First-principles data

## orthorhombic BiOBr (No. 63)
HSE06+D3 results
formation energy per atom: -1.15 eV/atom
lab value: BiOBr (P4/nmm): formation enthalpy = -297 kJ/mol

## triclinic KZn(SO4)Cl (No. 2)
r²SCAN results
formation energy per atom: -1.75 eV/atom

## tetragonal MgCoSi (No. 129)
r²SCAN results
formation energy per atom: -0.32 eV/atom

## YCd3 (Fm-3m)
PBEsol results
formation energy per atom: -0.32 eV/atom

## tetragonal LiBiTe2 (No. 99)
r2SCAN+D4 results
formation energy per atom: -0.54 eV/atom

## cubic Tl2CaZnF6 (No. 225)
HSE06 results
formation energy per atom: -2.68 eV/atom

## orthorhombic Ba2BiSb2 (No. 71)
r²SCAN results
formation energy per atom: -1.01 eV/atom

## rhombohedral AuCrS2 (No. 166)
r2SCAN+rVV10 results
formation energy per atom: -0.74 eV/atom

## rhombohedral AgBiSe2
r2SCAN+rVV10 results
formation energy per atom: -0.33 eV/atom
lab value: AgBiSe2 (P-3m1): formation enthalpy = -94.1 kJ/mol (298 K, EMF)

## tetragonal NaTcO4 (No. 125)
r²SCAN results
formation energy per atom: -1.65 eV/atom

## trigonal Cd3PI3 (No. 164)
r2SCAN+rVV10 results
formation energy per atom: -0.46 eV/atom

## trigonal CaBeZnAs2 (No. 156)
r²SCAN results
formation energy per atom: -0.74 eV/atom

## orthorhombic CsRbS (No. 62)
r2SCAN+rVV10 results
formation energy per atom: -1.27 eV/atom

## monoclinic MnGeTe2 (No. 6)
r2SCAN+rVV10 results
formation energy per atom: -0.27 eV/atom

## trigonal Lu2BiCl2 (No. 164)
r2SCAN+rVV10 results
formation energy per atom: -1.59 eV/atom

## rhombohedral AuAlS2 (No. 166)
r2SCAN+rVV10 results
formation energy per atom: -0.85 eV/atom

## tetragonal Pd3Hg2 (No. 139)
r2SCAN+rVV10 results
formation energy per atom: -0.22 eV/atom

## tetragonal Ba4SbAsO (No. 107)
r2SCAN+rVV10 results
formation energy per atom: -1.81 eV/atom

## hexagonal Re3B4C (No. 194)
r²SCAN results
formation energy per atom: -0.24 eV/atom

## KSnC3Sb (P-3m1)
r2SCAN+rVV10 results
formation energy per atom: -0.17 eV/atom

## orthorhombic RbLi2Br3 (No. 71)
r2SCAN+rVV10 results
formation energy per atom: -1.82 eV/atom

## rhombohedral TlLuSe2 (No. 166)
r2SCAN+rVV10 results
formation energy per atom: -1.54 eV/atom

## NaLi2Zn3P3 (Imm2)
r2SCAN+rVV10 results
formation energy per atom: -0.53 eV/atom

## HfGeS (P4/nmm)
r²SCAN results
formation energy per atom: -1.18 eV/atom